formula  symmetry  system  method  result  observed
monoclinic In2Ga3Al3N8  Pm  -  optB88-vdW  calculated E_gap 1.51 eV  -
cubic BSb  -  -  GGA-PBEsol  a-axis length 5.234 Å  -
LaSi  Cmcm  (100) surface, 11.5 Å film  GGA-PBE  calculated E_gap 0.00 eV  bulk LaSi (Pnma): band gap 0 eV (metallic, no gap)
(001) cubic Pd surface  Fd-3m  4.8 Å slab  EAM (force field)  γ_surf 1.70 J m⁻²  Pd (fcc, Fm-3m): mean surface energy 2.1 J/m²